Computed values

With r²SCAN, we obtain for Y3RuZn3Ge2 [P-62m, hexagonal] a DOS within ~0.2 eV of E_F of 0.449 states/eV per atom.

Calculations on Fe3Co3Pt2 [Fmmm, orthorhombic] (under biaxial strain of -1.5% in the (010) plane) with r²SCAN (remark: doubtful: it relaxed to a cell whose proportions differ from the given one's by over 8%) yield a DOS within ~0.2 eV of E_F of 0.617 states/eV per atom, a spin polarization near the Fermi level of -60.84 %, a maximum local spin moment of 3.209 μ_B, an energy relative to the unstrained structure of 4.992 meV atom⁻¹ and a mean in-plane normal stress in the tension-positive convention of -4.455 GPa.

With DFT-LDA, we obtain for K2AlF6 [P-3m1] (at 15 GPa) a DOS within ~0.2 eV of E_F of 1.142 states/eV per atom.

Calculations on La2MnCo3P4 [P-4m2, tetragonal] with r²SCAN yield a DOS within ~0.2 eV of E_F of 0.488 states/eV per atom, a G_H of 86.35 GPa, an aggregate Young's modulus Y (VRH) of 215.6 GPa, an elastic stiffness c11 of 276.6 GPa, an elastic stiffness c12 of 89.97 GPa and an elastic stiffness c13 of 95.57 GPa.

With GGA-PBEsol, we obtain for BaIr2Sn5 [Immm, orthorhombic] a DOS within ~0.2 eV of E_F of 0.408 states/eV per atom.

With GGA-PBEsol, we obtain for Au3Cu [Pmmn, orthorhombic] (under biaxial strain of +1.6% in the (001) plane) a DOS within ~0.2 eV of E_F of 0.320 states/eV per atom, an energy relative to the unstrained structure of 4.536 meV atom⁻¹ and a mean in-plane normal stress in the tension-positive convention of 2.294 GPa.

Calculations on CoPt3GeSi3 [Pm, monoclinic] with r2SCAN+rVV10 yield a DOS within ~0.2 eV of E_F of 0.273 states/eV per atom.

With MS2, we obtain for La2Pt4InPb3 [P-4m2, tetragonal] a DOS within ~0.2 eV of E_F of 0.536 states/eV per atom.